{"formula": "monoclinic HfO₂", "sg": "P2₁/c, No. 14", "case": "vanadium-on-hafnium substitution, net spin 1 μB at charge 0 and 2 μB at charge -1", "xc": "HISS", "remark": "this method missed its lab check", "transition level above valence band (0/-1) [eV]": 2.59, "transition level below conduction band (0/-1) [eV]": 3.98}
{"formula": "rutile GeO₂", "sg": "P4₂/mnm, No. 136", "case": "lead-on-germanium substitution (Pb_Ge)", "xc": "DD-RSH-CAM", "remark": "spin-orbit coupling matters here, and is left out; a charge may not be stable; the host's gap may be too wide", "transition level above valence band (+2/0) [eV]": 0.11, "transition level below conduction band (+2/0) [eV]": 5.12}
{"formula": "in-plane S divacancy in free-standing puckered monolayer SnS", "xc": "r2SCAN+rVV10 + SOC", "remark": "the same atoms are lower as another defect; an unsure charge correction; such values missed their lab check", "transition level above valence band (+2/0) [eV]": 0.52, "transition level below conduction band (+2/0) [eV]": 1.27, "transition level relative to the vacuum level (+2/0) [eV]": -4.44}
{"formula": "α-Ga2O3", "sg": "R-3c", "case": "P on Ga's site", "xc": "DD-RSH-CAM", "remark": "the host's gap may be too wide", "transition level above valence band (+2/0) [eV]": 5.18, "transition level below conduction band (+2/0) [eV]": 0.72}
{"formula": "Aurivillius-phase Ta₂Bi₂SrO₉", "sg": "Cmc2₁, No. 36", "case": "antimony-on-strontium substitution (Sb_Sr)", "xc": "HSE06", "remark": "the host's gap is unsure", "transition level above valence band (+3/+1) [eV]": 1.35, "transition level below conduction band (+3/+1) [eV]": 2.43}
{"formula": "Si2ON2", "sg": "Cmc21", "case": "K on Si's site", "xc": "HSE06", "remark": "the host's gap may be too narrow", "transition level above valence band (+2/+1) [eV]": 0.93, "transition level below conduction band (+2/+1) [eV]": 5.67, "transition level above valence band (+1/-1) [eV]": 1.71, "transition level below conduction band (+1/-1) [eV]": 4.88, "transition level above valence band (-1/-2) [eV]": 2.67, "transition level below conduction band (-1/-2) [eV]": 3.93}
{"formula": "wurtzite AlN", "sg": "P63mc", "case": "Zr on Al's site next to a vacancy of Al, in its lowest form at each charge", "xc": "r2SCAN", "remark": "not checked against measurements", "transition level above valence band (-1/-2) [eV]": 1.97, "pressure coefficient of the transition level's height above the valence band (-1/-2) [meV/GPa]": 4, "pressure coefficient of the transition level's depth below the conduction band (-1/-2) [meV/GPa]": 38}
{"formula": "Sb substitutional at the Se site of freestanding single-layer 1T-PtSe₂", "xc": "HSE06", "remark": "such values missed their lab check", "transition level above valence band (0/-1) [eV]": 0.82, "transition level below conduction band (0/-1) [eV]": 1.16, "transition level relative to the vacuum level (0/-1) [eV]": -5.31}
{"formula": "interstitial O in amorphous In-Ga-Zn oxide (In:Ga:Zn = 1:4:1)", "case": "at a site where it rests at charge 0 as a peroxide ion, with O bonded to Ga at 1.91 Å, Zn at 1.94 Å, and O bonded to Ga at 1.86 Å, In at 2.26 Å", "xc": "HSE06", "remark": "a learned potential made the glass; not checked against measurements, and a related check on crystals missed; one site in one model; includes a lasting rearrangement of the glass", "transition level above valence band (0/-2) [eV]": 1.75}
{"formula": "4H-SiC", "case": "interstitial silver (Agᵢ), net spin 1 μB at charge 0 and 0 μB at charge -1, in a metastable form at charge 0", "xc": "r2SCAN", "remark": "one charge is never the lowest (negative U); this method missed its lab check", "transition level above valence band (0/-1) [eV]": 1.72, "transition level below conduction band (0/-1) [eV]": 0.88}
{"formula": "alpha-Al₂O₃", "case": "rhenium-on-aluminum substitution (Re_Al)", "xc": "HSE06", "remark": "spin-orbit coupling matters here, and is left out; less sure for a partly filled d or f shell; the host's gap may be too narrow", "transition level above valence band (0/-1) [eV]": 6.05, "transition level below conduction band (0/-1) [eV]": 2.06, "transition level above valence band (-1/-2) [eV]": 7.12, "transition level below conduction band (-1/-2) [eV]": 0.99}
{"formula": "zinc-blende GaP", "sg": "F-43m", "case": "Ti on Ga's site", "xc": "HSE06", "remark": "less sure for a partly filled d or f shell; this method missed its lab check", "transition level above valence band (+1/0) [eV]": 0.57, "transition level below conduction band (+1/0) [eV]": 1.69, "transition level above valence band (0/-1) [eV]": 1.57, "transition level below conduction band (0/-1) [eV]": 0.69, "experiment": "GaP (F-43m): defect level above the valence band = 1 eV (for Ti, donor, Ti3+/Ti4+, Ga site, capacitance spectroscopy), defect level below the conduction band = 0.5 eV (for Ti, acceptor, substitutional, DLTS and DLOS)"}